Simulation summary

trigonal PbSi₂GeSn₂ (P3m1) by DFT (PBEsol) => density of states within about 0.4 eV of the Fermi energy 0.085 states/eV per atom, excess enthalpy over a mechanical mixture of P3m1 Si₃GeSn₂ and P3m1 Pb₃GeSn₂ 55.42 meV/atom
orthorhombic Zn₃Ag₅ (Amm2) by DFT (PBEsol) => density of states within about 0.4 eV of the Fermi energy 0.270 states/eV per atom
orthorhombic TiNiSi by DFT (PBE) (remark: doubtful: the average over energy may be far from the value at the Fermi level itself, and can even change the other way) => density of states within about 0.4 eV of the Fermi energy 0.528 states/eV per atom
tetragonal PtNiAl₂ (I4/mmm), Pt-site Ga (Ga(Pt)), 1 in 8 by r2SCAN meta-GGA => density of states within about 0.4 eV of the Fermi energy 0.335 states/eV per atom
dhcp aluminium, neutral interstitial H (Hᵢ), 48-atom cell by r2SCAN+D4 => density of states within about 0.4 eV of the Fermi energy 0.326 states/eV per atom
monoclinic Ni₃RuPt₂ (C2/m) by PW91 => density of states within about 0.4 eV of the Fermi energy 1.504 states/eV per atom, spin polarization ratio near the Fermi energy -16.22 %, maximum site-projected spin moment 0.534 μB
Ti3C2Ge (P63/mmc), B substituting for C, 25% B by LAK (remark: doubtful: the average over energy may be far from the value at the Fermi level itself, and can even change the other way) => density of states within about 0.4 eV of the Fermi energy 0.335 states/eV per atom
fluorite-type CoSi2 (Fm-3m) by TPSS => density of states within about 0.4 eV of the Fermi energy 0.340 states/eV per atom
MoSi4C5 (P3m1), neutral Si vacancy (site 4 of 4), 40-atom cell by DFT (PBEsol) (remark: doubtful: the average over energy may be far from the value at the Fermi level itself, and can even change the other way) => density of states within about 0.4 eV of the Fermi energy 0.214 states/eV per atom
cubic ThSc₃As₄ (Pm3̄m), As-site Sn (Sn(As)) (next to 6 Sc), 25% Sn by DFT (PBEsol) => density of states within about 0.4 eV of the Fermi energy 0.314 states/eV per atom
monoclinic HfZr₂TiN₄ (P2/m), N-site S (S(N)) (next to 2 Hf, 1 Ti and 3 Zr), 6.25% S by optB86b-vdW => density of states within about 0.4 eV of the Fermi energy 0.382 states/eV per atom
orthorhombic V₂SnGeH₂ (Pmm2) by DFT (PBEsol) => density of states within about 0.4 eV of the Fermi energy 0.567 states/eV per atom, excess enthalpy over a mechanical mixture of P6̄m2 VSnH and P6̄m2 VGeH 31.93 meV/atom
θ-Al2Cu (I4/mcm), neutral Al vacancy, 24-atom cell by rSCAN => density of states within about 0.4 eV of the Fermi energy 0.349 states/eV per atom
trigonal In₂AlNSb₂ (P3m1) by DFT (PBEsol) => density of states within about 0.4 eV of the Fermi energy 0.228 states/eV per atom
rhombohedral WSiC₂ (R3m), W-site vanadium, 1 in 7 by DFT (PBE) => density of states within about 0.4 eV of the Fermi energy 0.405 states/eV per atom
tetragonal PtCuAl₄ (I422), Al-site Ga (Ga(Al)), 1 in 16 by RPBE => density of states within about 0.4 eV of the Fermi energy 0.371 states/eV per atom
tetragonal tungsten hemiboride (I4/mcm), W-site vanadium, 1 in 16 by r2SCAN meta-GGA => density of states within about 0.4 eV of the Fermi energy 0.502 states/eV per atom
trigonal TiCoNiSi₆ (P3m1) by DFT (PBE) => density of states within about 0.4 eV of the Fermi energy 0.297 states/eV per atom
monoclinic NbWSe₄ (Pm) by PBE+D3(BJ) => density of states within about 0.4 eV of the Fermi energy 0.452 states/eV per atom
(010) MnP-type palladium monogermanide surface, 7.1 Å film by DFT (PBEsol) => density of states within about 0.4 eV of the Fermi energy 0.427 states/eV per atom
WC-type tantalum(IV) carbide, C-site O (O(C)), 1 in 18 by DFT (PBE) => density of states within about 0.4 eV of the Fermi energy 0.705 states/eV per atom
cubic Ti₃Sb, neutral interstitial H (Hᵢ), 32-atom cell by DFT (PBEsol) => density of states within about 0.4 eV of the Fermi energy 1.420 states/eV per atom
cubic LiPtGa₂ (Fm3̄m) by SCAN => density of states within about 0.4 eV of the Fermi energy 0.223 states/eV per atom
A15 Nb₃Pb (Pm3̄n) by r2SCAN meta-GGA => density of states within about 0.4 eV of the Fermi energy 1.085 states/eV per atom
Si2GeC (P-4m2) by MS2 => density of states within about 0.4 eV of the Fermi energy 0.127 states/eV per atom
orthorhombic TaW₃S₈ (Pmm2), neutral W vacancy defect (v(W)) (site 3 of 3), 24-atom cell by PBE+D3(BJ) => density of states within about 0.4 eV of the Fermi energy 0.539 states/eV per atom
monoclinic Sn₃Si₄ (Cm) by revPBE => density of states within about 0.4 eV of the Fermi energy 0.140 states/eV per atom
tetragonal Ru₂Pt₂NiAl₅ (P4mm), neutral Pt vacancy defect (v(Pt)) (next to 8 Al, 5 Pt and 1 Ru), 40-atom cell by DFT (PBEsol) => density of states within about 0.4 eV of the Fermi energy 0.444 states/eV per atom
rhombohedral Li₄Au₂GaPb (R3m), Pb-site Sn (Sn(Pb)), 1 in 4 by DFT (PBE) => density of states within about 0.4 eV of the Fermi energy 0.285 states/eV per atom
tetragonal SrCu₂Ge₂ (I4/mmm), neutral Cu vacancy defect (v(Cu)), 25-atom cell by DFT (PBE) => density of states within about 0.4 eV of the Fermi energy 0.368 states/eV per atom
tetragonal Ba₂LaCu₃O₆ (P4/mmm) by LAK (remark: doubtful) => density of states within about 0.4 eV of the Fermi energy 0.234 states/eV per atom
orthorhombic nickel monoaluminide (Cmmm), Ni-site Pd (Pd(Ni)), under -2% of biaxial strain in the (110) plane, 25% Pd by r2SCAN meta-GGA => density of states within about 0.4 eV of the Fermi energy 0.382 states/eV per atom